Calculated properties

1. BaCu2 (space group P6/mmm, #191): MACE-MPA-0 (machine-learned potential) lowest Γ-point phonon frequency excluding acoustic modes (imaginary reported as negative) 95.01 cm⁻¹